At the GFN1-xTB (tight binding) level, WS2 in P63/mmc (-1% uniaxial strain along [11-20]) shows an energy relative to the unstrained structure of 1.083 meV/atom and a uniaxial stress (+ tensile, − compressive) of -2.043 GPa.
According to r2SCAN, LaLuAl2O6 in R32 (+2.4% biaxial strain in the (0001) plane) has a calculated minimum direct band gap of 5.492 eV.
At the SevenNet-0 (machine-learned potential) level, RuNiGe4 in R-3m shows a volume per atom of 17 Å^3/atom.
At the PBE+U level, Mn3CoTi2O8 in #24 shows a net spin moment of 0.1 Bohr magnetons per atom.